{"compound": "orthorhombic NiPd2Te2(010) slab", "space_group": "Ibam, No. 72", "method": "r2SCAN meta-GGA", "adsorption energy of O by r2SCAN [eV]": 2.482, "adsorption energy of OOH by r2SCAN [eV]": 4.56, "adsorption energy of O less that of OOH by r2SCAN [eV]": -2.07}